α-cristobalite SiO<sub>2</sub>(101) slab with single (Q3) silanols at a coverage of 4.9 nm⁻², V atom (in C6H14O3V; bonded to 3 O, and to O of the surface) of the adsorbed product of the step O-H* + VO(OiPr)3 → O-VO(OiPr)2* + iPrOH, surface concentration Γ = 0.61 nm⁻² by HSE06 ΔSCF on r2SCAN+rVV10 geometries (remark: not checked against measurements; the product may have lower forms; less sure for a transition metal in a compound) => core-level V 2p3/2 binding-energy shift (relative to V bonded to 4 O in gaseous VO(OiPr)3) 0.73 eV